Simulation summary

compound; space group; case; method; remark; result
rhombohedral AlBi2RuO6; R-3, #148; -; MACE-MPA-0 (machine-learned potential); without LO-TO splitting; highest-frequency Γ mode without LO–TO splitting 578 1/cm
orthorhombic VSe5; Cmcm, #63; ISPIN = 1; rev-vdW-DF2; -; volume per atom 23.3 Å³/atom
TiW2Cu; P4mm; -; DFT (PBEsol); -; minimum optical phonon frequency ω_min at the Γ point (imaginary modes negative) 137.9 1/cm
trigonal YLaGeN2O2; P3m1, #156; -; MACE-MPA-0 (machine-learned potential); -; volume per atom 17.4 Å³/atom
triclinic GaAl3P4S12Se4; P1, #1; ε_biax = +1% in the (001) plane; DFT (r2SCAN); -; volume per atom 24.0 Å³/atom
monoclinic SnH2F2; C2/c, #15; -; evGW0@r2SCAN; -; calculated min. direct gap 8.830 eV
NaBa2Sr2B3N6; Fmmm; -; revTPSS; -; hole effective mass m_h* harmonically averaged over directions 0.781 m₀
monoclinic C2As2F12N2Te4; P2_1/c, #14; external pressure of 4 GPa; HISS; doubtful; hole effective mass m_h* harmonically averaged over directions 2.105 m₀
Al2Ti2O7; C2/c; -; WC; -; calculated electronic band gap 3.56 eV
trigonal SnZr2SrBa2O9; P-3m1, #164; -; DFT (PBEsol); doubtful; hole effective mass m_h* harmonically averaged over directions 1.181 m₀
orthorhombic Fe6MoTi5; Immm, #71; -; DFT (r2SCAN); doubtful; "DOS within ~0.4 eV of E_F 0.622 states/eV per atom; spin polarization near the Fermi level 48.83 %; largest on-site spin moment 1.190 μB"
rhombohedral W2CrTaC3; R3m, #160; external pressure of 12 GPa; DFT (r2SCAN); -; volume per atom 10.6 Å³/atom
triclinic YSeO3F; P-1, #2; -; AM05; -; hole effective mass m_h* harmonically averaged over directions 2.055 m₀
monoclinic CuSc2C2; C2/m, #12; -; DFT (PBEsol); -; DOS within ~0.2 eV of E_F 0.478 states/eV per atom
trigonal Zn5MgS4Se2; P3m1, #156; -; hybrid DFT (HSE06); -; "calculated min. direct gap 2.709 eV; hole effective mass m_h* harmonically averaged over directions 0.463 m₀"
pyrochlore-type Zr2La2O7; -; ε_biax = -1.2% in the (111) plane; r2SCAN+SOC; doubtful; hole effective mass m_h* harmonically averaged over directions 0.840 m₀
monoclinic N; C2/c, #15; -; r2SCAN+D3(BJ); doubtful; hole effective mass m_h* harmonically averaged over directions 4.510 m₀
hexagonal Ge2Bi2Te5; -; ε_biax = -1.6% in the (0001) plane; DFT-LDA; doubtful: the gap is so narrow that the bands may be inverted; hole effective mass m_h* harmonically averaged over directions 0.049 m₀
In2BN2Sb; P3m1; -; r2SCAN+rVV10; -; DOS within ~0.4 eV of E_F 0.119 states/eV per atom
hexagonal ZnCdMgSe3; P6_3mc, #186; -; hybrid DFT (HSE06); -; volume per atom 26.1 Å³/atom
Pb2Sn2HgS5; Cm; -; HSEsol; -; CBM effective mass 0.31 m₀
rhombohedral AlLaS3; R-3c, #167; -; hybrid DFT (HSE06); -; volume per atom 20.3 Å³/atom
tetragonal Al2CoFe; I4_1/amd, #141; -; EAM (force field); -; bulk modulus B_0 117 GPa
MgCd2Hg2Se5; I-4m2; +0.8% biaxial strain in the (001) plane; DFT (r2SCAN); -; "ΔE vs. the undeformed cell 0.413 meV atom⁻¹; average in-plane stress (tensile positive) 0.316 GPa"